DFT results

When PbSn2HgTe4 (Cmmm) is calculated with LDA (remark: doubtful: it includes the strain energy of another functional's geometry), the energy relative to the P2/m order is -9.037 meV/atom.